## diamond cubic silicon, interstitial zirconium atom, charge 0, spin 1, about C3v symmetry, nucleus: Si with 4 Si at 2.31 to 2.35 Å, 4.84 Å from the atom with the most spin, mean of 3 alike
HSE06 results
remark: the ground state is unsure; not fully relaxed
net spin on the atom (in its Voronoi cell): 0.013 electrons
net s spin on the atom (in its PAW sphere): 0.003 electrons
net p spin on the atom (in its PAW sphere): 0.001 electrons
net d spin on the atom (in its PAW sphere): 0.002 electrons